Calculated properties

At the r2SCAN level, regular Al–O bond, near-interface, Al2O3 on In0.5Ga0.5As(001) with As termination (1.0 Å into the amorphous Al2O3 from interface 1, the upper As-terminated (001) face of In0.5Ga0.5As against Al2O3, total charge 0, reaction: Al-O + HCl → Al-Cl + H-O) (remark: one path at one site in one model; the bonds that change differ from those named; an end point may not be fully relaxed; the path dips below its start; not checked against measurements) shows an initial-state energy, EIS, with the lone neutral site and HCl in the gas phase as the energy zero of 0.76 eV.